First-principles data

r²SCAN ΔSCF on HSE06 geometries gives a Si atom (bonded to 1 H at 1.49 Å and 4 O at 1.69 to 1.75 Å; bonded to the added H; 4.3 Å into the amorphous SiO2 from the interface) at interstitial H (charge -1; 5.3 Å into the amorphous SiO2 from the interface) in a stack of SiO2 on Si(001) under 1.5% biaxial tension (remark: atoms' shifts narrowly missed their lab check; one small model of the interface; the frozen core made Si's shifts 12% too large in test molecules; includes this model's interface dipole) a Si 2p BE shift (zero at the mean line inside defect-free Si) of 2.25 eV.